diffusion of subsurface N toward the Cu(111) surface, nitrogen at 2.0 atoms per nm², moving from its lowest energy minimum at depths of 2.15 to 4.3 Å to its lowest at depths up to 2.15 Å | r2SCAN+rVV10 + harmonic transition-state theory on rescaled rev-vdW-DF2 geometries and vibrations | log10 of the rate coefficient in 1/s at 200 °C: -4.1 | log10 of the rate coefficient in 1/s at 300 °C: -1.1 | log10 of the rate coefficient in 1/s at 400 °C: 0.9
aqueous cleavage of the Al-O bond of Al(OH)2(H2O)-OSi(OH)3 (a cluster model of a silicate of Al) by water, neat H₂O, hydrolytic route, 3 added explicit H₂O | ωB97M-V/C-PCM//B3LYP-D4 (remark: this method missed its lab check; the change with temperature is unreliable; the metal has fewer neighbors than in many solids, so may react far more easily than its film; the metal may hold too few waters; ωB97M-V's barriers on metals are below measured ones; forms with a further bridge, which can be much lower, were left out) | log10(k_Eyring/s⁻¹) per bond at 80 °C in pure water: 6.8 | log10(k_Eyring/s⁻¹) per bond at 160 °C in pure water: 6.8
F-covered Si(100) at 5.1 F atoms/nm², starting from the clean p(2×2) buckled-dimer surface, reaction 1/2 F2(g) → F(surface), 1.18 nm² surface cell | rev-vdW-DF2//r2SCAN+rVV10 (remark: r2SCAN+rVV10 missed its lab check on metals) | mean energy change of the reaction on going from zero to this coverage: -4.59 eV | mean differential reaction energy over the coverage step from 3.4 per nm² to this coverage: -4.59 eV
MoO₂Cl₂ adsorbed on hydroxylated anatase TiO₂(001) with 4.7 × 10¹⁴ terminal OH per cm², coverage 0.78 × 10¹⁴ cm⁻², molecular state | ωB97M-V//r2SCAN+rVV10 (remark: not checked against measurements; distant slab atoms move, so it may depend on the cell's size; the real surface's reconstruction is left out) | adsorption energy E_ads (negative = exothermic): -1.23 eV
the reaction cyclo[CCH2CH2CHCHCHCH2CH]* + O* → cyclo[CCCH2CH2CHCHCHCH2]* + OH* on Rh(211) | rev-vdW-DF2 (remark: not checked against measurements) | reaction energy for separately adsorbed reactants and products: -0.69 eV
(0001) facet of wurtzite-type ZnO bearing 5.6 bridging hydroxyl (OH) groups per square nanometer, reaction O-H* + Hf(NMe2)4 → O-Hf(NMe2)3* + HNMe2 (Hf(NMe2)4 = tetrakis(dimethylamido)hafnium), 10 Pa gas pressure, 1.08 nm² cell | transition-state theory on optB88-vdW//r2SCAN+rVV10 (remark: r2SCAN+rVV10 missed its lab check on sticking probabilities; crowded by its periodic images; includes a rearrangement of the surface; the polar slab has an unscreened field) | log10 of the net turnover frequency in s⁻¹ at 150 °C, neglecting competing reactions: 4.1 | log10 of the net turnover frequency in s⁻¹ at 250 °C, neglecting competing reactions: 4.1 | log10 of the net turnover frequency in s⁻¹ at 350 °C, neglecting competing reactions: 4.0 | log10 of the net turnover frequency in s⁻¹ at 450 °C, neglecting competing reactions: 4.0
multilayer MoS₂ (layers: 7, stacking: AbA BcB CaC AbA BcB CaC AbA), stacking listed bottom to top, anions in uppercase | rev-vdW-DF2 with spin-orbit coupling (remark: not checked against measurements) | mean electrostatic potential at the atomic positions in layer 2 referenced to that in layer 1 (bottom layer counted first): -53.0 mV | mean electrostatic potential at the atomic positions in layer 3 referenced to that in layer 2 (bottom layer counted first): -63.1 mV | mean electrostatic potential at the atomic positions in layer 4 referenced to that in layer 3 (bottom layer counted first): -63.1 mV | mean electrostatic potential at the atomic positions in layer 5 referenced to that in layer 4 (bottom layer counted first): -63.1 mV | mean electrostatic potential at the atomic positions in layer 6 referenced to that in layer 5 (bottom layer counted first): -63.3 mV | mean electrostatic potential at the atomic positions in layer 7 referenced to that in layer 6 (bottom layer counted first): -71.4 mV
gas-phase reaction TaCl2(OiPr)3 → TaCl(OiPr)3 + Cl | PBE0-D3(BJ) | initial-state Ta-Cl bond length for the ligand that is lost: 2.426 Å | total Wiberg-Mayer bond index to the leaving ligand: 0.68 | relaxed force constant of the cleaved bond, before cleavage: 142 N/m | sum of Bader atomic charges over the leaving ligand in the reactant: -0.66 e | electronic dissociation energy to frozen fragments: 530 kJ/mol
polar orthorhombic (Pca21) ZrO2 with Er on 12.5% of the cation sites and compensating vacancies on 3.12% of the O sites, stress-free, one quasi-random Zr28Er4O62 cell | r2SCAN+rVV10 (remark: a more distorted form of the stress-free polar phase is lower) | average Bader charge of Er: 2.22 e | average Bader charge of Zr: 2.68 e | average Bader charge of O: -1.35 e
amorphous Si₃N₄ with 4.3 NH₂ and 4.3 NH per nm², with adsorbed HF, coverage 0.86 × 10¹⁴ cm⁻², molecular state | r2SCAN+rVV10 (remark: not checked against measurements; one small patch, and a learned potential made the glass; the surface is metastable, as it has a lower form) | adsorption energy E_ads (negative = exothermic): -1.00 eV
Cu at the coincidence interface of Ru(0001) with N-terminated TiN(111), one solute atom per 1.01 nm², matched at 16:13 surface cells, rotated by 13.9°, TiN strained by 0.3% and 0.3% | GGA-PBEsol (remark: the same calculation in r2SCAN missed its lab check; an idealized interface, with no sites tried inside the TiN) | Rice-Wang embrittlement energy per solute atom, signed negative for embrittlers and positive for cohesion enhancers, solute ending up on the Ru fracture surface: -0.12 eV
normal-density amorphous SiO₂ generated by bond switching, one H2O molecule | transition-state theory on r2SCAN on r2SCAN+rVV10 geometries (remark: not checked against measurements; the glass is a bond-switching model; may hold only below about 10^4 Pa; uncertain by an order of magnitude or more; a real film may be far more permeable; in some cells a lower path may be missing) | base-10 logarithm of the dilute-gas permeability P in mol/(m s Pa) at 25 °C, median across 5 cells: -21.4
amorphous InGaZnO4 of low density (5.53 g/cm³), O atom (bonded to 2 Ga; to 1 In and 3 Ga without the defect; 2.39 Å from the defect) at an O vacancy (charge 0; the missing O was bonded to 2 In and 2 Ga; nearest metals Ga at 1.7 Å, In at 1.8 Å, In at 2.4 Å, Ga at 2.5 Å and In at 3.3 Å) | r²SCAN (remark: not checked against measurements; a learned potential made the glass; with the core hole its sign may differ) | initial-state chemical shift of the O 1s binding energy from its mean in the defect-free film: -0.11 eV | initial-state contribution to the O 1s binding energy shift, referenced to the same atom with no defect present: -0.25 eV
freestanding HfO₂ membrane with (011) faces and 10 cation layers, derived from the polar oIII polymorph (Pca2_1), c as the polar axis, unpassivated | r2SCAN+rVV10 (remark: not checked against measurements; it may have no barrier to the lower form; only metastable; the k-mesh can miss a band edge) | ionization energy I at the face with positive polarization charge: 3.39 eV | ionization potential (IP) of the negative polar face: 6.32 eV | χ (P⁺ surface): 1.74 eV | electron affinity E_vac − EC on the side with negative bound polarization charge: 4.67 eV | calculated bandgap energy (counting any surface states): 1.65 eV
the reaction Ru(acac)3* + O* → Ru(CH3C(O)CHC(CH2)O)(acac)2* + OH* on Ru(0001), acac: acetylacetonate | RPBE//rev-vdW-DF2 (remark: this method puts whole depositions too far uphill; an adsorbed state has a lower form, perhaps behind a barrier; close to its periodic image, so may depend on the cell's size) | reaction energy for separately adsorbed reactants and products: 0.24 eV
gas-phase dissociation InMe(vinyl)⁻ → In(vinyl)⁻ + CH3 | ωB97M-V//ωB97X-D3(BJ) (remark: not checked against measurements) | reaction energy for dissociation at 0 K: 2.28 eV
bare W(110), tetrakis(ethylmethylamido)hafnium adsorbed, 1.13 nm² cell, gas at 10 Pa | transition-state theory on optB88-vdW//r2SCAN+rVV10 (remark: not checked against measurements; crowded by its periodic images) | log₁₀ of the equilibrium fractional surface coverage of the undissociated molecule at 250 °C, reactions excluded: 0.0
interstitial molecular N₂ in amorphous In-Ga-Zn-O with In:Ga:Zn of 4:2:3, at a site beside a void where it rests at charge 0 as an N2 molecule, with N bonded to Zn at 2.42 Å, and N bonded to Zn at 2.27 Å, Fermi level at the conduction band minimum, against N2 gas | HISS (remark: a learned potential made the glass; not checked against measurements; without dispersion; one site in one model) | formation energy of the defect in the 0 charge state: 1.52 eV
elementary step Ir(CH₂CHCH₂)₂* → Ir(CH₂CHCH₂)* + CH₂CHCH₂* on IrAl(110) with mixed Al/Ir termination | r2SCAN+rVV10//rev-vdW-DF2 (remark: the same calculation in rev-vdW-DF2 missed its lab check; a bond is so stretched that an adsorbate may be little more than its pieces; no saddle, and the path may rise further) | activation energy along the proposed path, from the adsorbed reactant: 0.47 eV
AlH2Cp adsorbed on Al-terminated RuAl(100) | rev-vdW-DF2 (remark: this method missed its lab check on binding energies) | adsorption Gibbs free energy ΔG_ads(T, p) at T = 200 °C and p = 10 Pa, harmonic approximation: -1.07 eV | adsorption Gibbs free energy ΔG_ads(T, p) at T = 300 °C and p = 10 Pa, harmonic approximation: -0.78 eV | adsorption Gibbs free energy ΔG_ads(T, p) at T = 400 °C and p = 10 Pa, harmonic approximation: -0.50 eV
3C-CSi, Cr incorporated on the C sublattice | DD-RSH-CAM (remark: this method missed its lab check on levels) | zero-phonon line energy E_ZPL for capture of an electron by the defect with charge +2: 1.47 eV | reorganization energy for electron capture by the q = +2 defect: 0.38 eV | average phonon energy ⟨ħω⟩ for electron trapping at a defect of charge +2: 71 meV | lower bound on the Huang–Rhys factor S for electron capture in charge state +2: 5.3 | classical ΔEb for nonradiative electron capture at charge +2: 0.79 eV | PL peak position for radiative electron capture by the +2 charge state: 1.10 eV
the aqueous equilibrium [Au(H2O)2]⁺ + NO3⁻ ⇌ [Au(NO3)(H2O)] + H2O, ligand, in any protonation state: nitrate | ωB97M-V/SMD//B3LYP-D4 with 12 explicit outer waters (remark: this method missed its lab check; the method's mean absolute error on like measurements is 1.8 log units) | log10 of the complex formation constant at 25 °C: -0.1 | standard Gibbs free energy of reaction at 25 °C: 0.3 kJ/mol
third transition state in the aqueous cleavage of the Si-O bond of Si(OSiH3)(OH)2-OSiH3 (a cluster model of SiO2) by water (helped by acetic acid), 3 further explicit waters, etchant at 1 mol/L, associative path; at this point: H transfer | B3LYP-D4/C-PCM | interatomic distance r(Si-O) for the bond to the departing group: 1.852 Å | absolute value of the imaginary frequency: 542 1/cm
SiO₂ on unstrained Si₀.₂₅Ge₀.₇₅(001), Si atom (bonded to 4 O at 1.60 to 1.62 Å; 6.0 Å into the amorphous SiO2 from the interface) in a stack | r2SCAN ΔSCF on HSE06 geometries (remark: atoms' shifts narrowly missed their lab check; one small model of the interface; the alloy is an ordered stand-in; the frozen core made Si's shifts 12% too large in test molecules; includes this model's interface dipole) | Si 2p CLS vs. mean BE inside Si₀.₂₅Ge₀.₇₅: 4.19 eV